DFT results

## tetragonal ScZr3 in P4/mmm, no. 123, same cell size and shape as YZr3
PBEsol results
lowest optical phonon at the zone centre (negative if imaginary): 76.91 cm⁻¹
resistivity from phonons at 300 K (in the basal plane): 92.95 μΩ cm
resistivity from phonons at 300 K (along c): 113.3 μΩ cm
electron-phonon coupling constant λ: 1.290
electrons' mean free path at 300 K: 1.543 nm

## rhombohedral ordered Cd0.5Zn0.5S0.5Se0.5 in R3m, no. 160
PBEsol results
lowest optical phonon at the zone centre (negative if imaginary): 47.59 cm⁻¹
mean lattice thermal conductivity at 300 K: 10.36 W/(m K)
lattice thermal conductivity across the c axis at 300 K: 10.65 W/(m K)
lattice thermal conductivity along the c axis at 300 K: 9.789 W/(m K)
mean lattice thermal conductivity at 300 K with a single isotope of each element: 10.78 W/(m K)

## trigonal Cd5HgS4Se2 in P3m1, no. 156
PET-OMAD-S+D3(BJ) (machine-learned potential) results
lowest optical phonon at the zone centre (negative if imaginary): 18.31 cm⁻¹
mean lattice thermal conductivity at 300 K: 2.408 W/(m K)
lattice thermal conductivity across the c axis at 300 K: 2.778 W/(m K)
lattice thermal conductivity along the c axis at 300 K: 1.668 W/(m K)
mean lattice thermal conductivity at 300 K with a single isotope of each element: 2.451 W/(m K)

## cubic NbTa4Ti in F-43m, no. 216
MACE-MPA-0 (machine-learned potential) results
lowest optical phonon at the zone centre (negative if imaginary): 52.39 cm⁻¹

## antiperovskite Ca3OSn, (111) biaxial strain, ε = +1.5%
vdW-DF2 results
lowest optical phonon at the zone centre (negative if imaginary): 94.79 cm⁻¹

## rhombohedral InLuO6Zn3 in R3m, no. 160
r²SCAN results
lowest optical phonon at the zone centre (negative if imaginary): 47.58 cm⁻¹
mean electronic relative permittivity: 4.272
long-wavelength refractive index (mean over directions): 2.067

## cubic Ca2GeHg in Fm-3m, no. 225
MACE-MPA-0 (machine-learned potential) results
lowest optical phonon at the zone centre (negative if imaginary): 71.04 cm⁻¹

## Cd3MgSe3Te in P3m1
PET-MAD-S 1.6 (machine-learned potential) results
lowest optical phonon at the zone centre (negative if imaginary): 23.58 cm⁻¹
mean lattice thermal conductivity at 300 K: 5.379 W/(m K)
lattice thermal conductivity across the c axis at 300 K: 5.850 W/(m K)
lattice thermal conductivity along the c axis at 300 K: 4.436 W/(m K)
mean lattice thermal conductivity at 300 K with a single isotope of each element: 5.496 W/(m K)

## trigonal NbReSe2Te2 in P3m1, no. 156
r²SCAN+rVV10 results
lowest optical phonon at the zone centre (negative if imaginary): 23.20 cm⁻¹

## Hf2S in P63/mmc, -2.4% biaxial strain in the (10-10) plane
r²SCAN results
lowest optical phonon at the zone centre (negative if imaginary): 81.84 cm⁻¹

## CdRuNiPb in F-43m
HSE06 results
lowest optical phonon at the zone centre (negative if imaginary): 118.8 cm⁻¹

## tetragonal Al3V4 in I4/mmm, no. 139
PBEsol results
lowest optical phonon at the zone centre (negative if imaginary): 145.8 cm⁻¹
resistivity from phonons at 300 K (in the basal plane): 14.06 μΩ cm
resistivity from phonons at 300 K (along c): 96.36 μΩ cm
electron-phonon coupling constant λ: 0.287
electrons' mean free path at 300 K: 7.149 nm

## TiMoTe4 in P-6m2
LDA results
lowest optical phonon at the zone centre (negative if imaginary): 27.98 cm⁻¹

## hexagonal SnZr3 in P63/mmc, no. 194
HSE06 results
lowest optical phonon at the zone centre (negative if imaginary): 51.13 cm⁻¹

## MnP-type GePt in Pnma, no. 62
PET-OMat-S (machine-learned potential) results
lowest optical phonon at the zone centre (negative if imaginary): 26.79 cm⁻¹

## monoclinic AsCa2ClI2Mg in Pm, no. 6
BEEF-vdW results
lowest optical phonon at the zone centre (negative if imaginary): 19.59 cm⁻¹